Calculated properties

- Sr2InTaO6 (P21/c): r2SCAN electronic dielectric permittivity ε_el (r2SCAN meta-GGA) 4.12
- YHS (P63/mmc): r2SCAN electronic dielectric permittivity ε_el (r2SCAN meta-GGA) 7.01